Simulation summary

1. orthorhombic AgBiS(010) surface [Pnma, No. 62], 6.6 Å film: PBE E_vac − E_VBM 4.8 eV
2. monoclinic cadmium metastannate [C2/m, No. 12]: PBE unit-cell parameter a 12.15 angstrom, b 3.301 angstrom, unit-cell edge length c 7.551 angstrom, calculated density 6.411 g/cc, nearest-neighbor distance averaged over all atoms 2.082 angstrom, β angle of the conventional unit cell 107.3 deg [experiment: CdSnO3 (perovskite type, Pnma): density 7.615 g/cm³ (X-ray cell volume)]